DFT results

compound  case  functional  remark  result
Zr-doped Ru(10-10) (one substitutional dopant, site 0.7 Å below the surface)  -  BEEF-vdW on rescaled rev-vdW-DF2 geometries  the same calculation in rev-vdW-DF2 missed its lab check on pure metals  energy to replace one ruthenium atom with zirconium using the elemental solids as reservoirs -1.36 eV; E_seg (vs. equivalent site 4.6 Å deep, negative when this site is preferred) -0.87 eV
the gas-phase dissociative ionization e⁻ + SbMe2(SMe) → SbMe2 + SMe⁺ (rearranged) + 2 e⁻  -  PBE0-D3(BJ)//ωB97X-D3(BJ)  not checked against measurements  reaction threshold energy from thermochemistry at 0 K 10.53 eV
pseudomorphic Al0.25Ga0.75N layer on a GaN(0001) substrate  N atom (bonded to 3 Ga at 1.87 to 2.00 Å and 1 Al at 1.94 Å; 3.2 Å from the defect's centre; 1.0 Å into the Al0.25Ga0.75N from the interface at the Ga face (0001) of GaN) at an N vacancy (charge +3; 1.6 Å into the GaN from the interface at the Ga face (0001) of GaN) in a stack  HSE06 ΔSCF  atoms' shifts narrowly missed their lab check; one small model of the interface; the alloy is an ordered stand-in  change in the same atom's N 1s binding energy on introducing the defect 1.40 eV
initially bare CoSi2(111), ending in a Si-Co-Si trilayer, after adsorbing 0.9 Br per nm²  1.10 nm² cell  RPBE//r2SCAN+rVV10  -  φ 4.90 eV; shift in work function (ΔΦ) caused by the surface modification -0.15 eV
amorphous In-Zn-O with In:Zn = 1:1  H atom (neighbours In at 1.83 Å (which has 5 O), In at 1.85 Å (5 O); nearest O at 2.37 and 2.57 Å) at interstitial H (charge -1; as H on metal; nearest metals In at 1.8 Å, In at 1.9 Å, Zn at 2.9 Å, Zn at 3.0 Å and Zn at 3.2 Å)  DFT (r2SCAN)  such values missed their lab check, which had only other elements; a learned potential made the glass; usually not the lowest form at this charge  NQCC C_Q for ²H 0.080 MHz; electric field gradient asymmetry parameter 0.07
β-Si3N4(0001) with 6.0 NH2 and 6.0 NH per nm²  reaction N-H* + InCp → N-In* + CpH (first ligand exchange), 1.50 nm² cell  transition-state theory on rev-vdW-DF2//r2SCAN+rVV10  r2SCAN+rVV10 missed its lab check on barriers; the products lie above the transition state  log10 surface reaction rate constant (s⁻¹, from the adsorbed state, 300 °C) 3.1; log10 surface reaction rate constant (s⁻¹, from the adsorbed state, 400 °C) 4.4
gas-phase dissociation Mn(EtCp)(OH) → Mn(OH) + EtCp  -  ωB97M-V//ωB97X-D3(BJ)  not checked against measurements  bond dissociation energy D_0 3.28 eV
non-crystalline In–Ga–Zn oxide with [In]:[Ga]:[Zn] = 1:2:1  Zn atom (bonded to 4 O at 1.94 to 2.08 Å) (the lower in coupling of 2 such), no defects, quench #7  LAK on r2SCAN geometries  such values missed their lab check; a learned potential made the glass  electric quadrupole interaction constant C_Q(⁶⁷Zn) 15.2 MHz